DFT results

CdLi2SiSe3Te in #8 was studied in HSE06, where its computed electronic band gap equals 2.3 eV.